First-principles data

1. InGaZnO4 in P2/m, Mn on Ga's site, with its cations ordered, net spin 3 μB at charge +1 and 4 μB at charge 0: HISS (remark: such values missed their lab check) energy released on relaxing charge state +1 from the equilibrium geometry of charge state 0 to its own 1.24 eV, Huang–Rhys factor on the q = +1 potential energy surface, starting from the q = 0 structure 33, 1D effective phonon energy ħΩ, charge +1, +1/0 CCD 33 meV, energy released on relaxing charge state 0 from the equilibrium geometry of charge state +1 to its own 1.51 eV, Huang–Rhys factor on the q = 0 potential energy surface, starting from the q = +1 structure 42, 1D effective phonon energy ħΩ, charge 0, +1/0 CCD 33 meV